HSE06 hybrid DFT predicts that Pd5SiP (P4/mmm) has a heat of formation of -0.63 eV per atom.

SevenNet-0 (machine-learned potential) predicts that K2AuCoO4 (Pm) has a volume per atom of 19.5 A^3/atom.